First-principles data

[r2SCANh] LiBeVO4 (space group I-4): magnetic moment per atom = 0.00 μB per atom
[r2SCAN+rVV10] Cs2 K1 Li2 Se2 Si1 (space group P4̄2m): magnetic moment per atom = 0.00 μB per atom
[DFT-r2SCAN] Au2 Ba3 Se2 (space group P3̄m1): magnetic moment per atom = 0.00 μB per atom
[DFT-r2SCAN] Cu7 Ge2 Ni3 (space group P3̄m1): magnetic moment per atom = 0.00 μB per atom
[r2SCAN+rVV10] arsenious oxide (space group Pccn): magnetic moment per atom = 0.00 μB per atom
[DFT-r2SCAN] ordered Mg₂Ta₀.₇₅Nb₀.₂₅N₃ (space group P1): magnetic moment per atom = 0.00 μB per atom
[r2SCAN+rVV10] Cl1 Ga1 S3 Sb2 Se1 (space group P2₁/m): magnetic moment per atom = 0.00 μB per atom
[DFT-r2SCAN] CdZn3O4 (space group P3m1): magnetic moment per atom = 0.00 μB per atom
[DFT-r2SCAN] N7 Nb8 O9 (space group P1): magnetic moment per atom = 0.00 μB per atom
[DFT-r2SCAN] B1 Ni12 Pd4 (space group Im3̄m): magnetic moment per atom = 0.51 μB per atom
[r2SCAN+rVV10] CF (space group P-3m1): magnetic moment per atom = 0.00 μB per atom
[r2SCAN+rVV10] Ca2SnBr6 (space group R-3m): magnetic moment per atom = 0.00 μB per atom
[DFT-r2SCAN] Al2 Pd5 Y1 (space group I4/mmm): magnetic moment per atom = 0.00 μB per atom
[DFT-r2SCAN] Ir8 K1 Na1 Si8 Sr3 (space group I4mm): magnetic moment per atom = 0.00 μB per atom
[r2SCAN+rVV10] As1 Bi1 O5 (space group Cc): magnetic moment per atom = 0.00 μB per atom
[DFT-r2SCAN] Ca3 Ge3 Zn1 (space group C2/m): magnetic moment per atom = 0.00 μB per atom
[DFT-r2SCAN] Bi2 N6 Zr9 (space group P6̄2m) (remark: the magnetic order is undecided): magnetic moment per atom = 0.08 μB per atom
[r2SCANh] F1 Gd1 Hf3 O23 Ti8 (space group P1) (remark: the magnetic order is undecided): magnetic moment per atom = 0.19 μB per atom
[DFT-r2SCAN] FeIr2Zn2 (space group I4/mmm): magnetic moment per atom = 0.00 μB per atom
[DFT-r2SCAN] Sc2WRe3 (space group P63/mmc): magnetic moment per atom = 0.00 μB per atom
[DFT-r2SCAN] Dy3(SeO3)4F (space group P63mc) (remark: 4f moments left out): magnetic moment per atom = 0.00 μB per atom
[DFT-r2SCAN] C4 Hf3 Hg4 Zr2 (space group R3̄m): magnetic moment per atom = 0.00 μB per atom
[DFT-r2SCAN] As2 Co1 Mn1 (space group P6̄m2): magnetic moment per atom = 1.10 μB per atom
[DFT-r2SCAN] titanium orthosilicate (space group F4̄3m): magnetic moment per atom = 0.00 μB per atom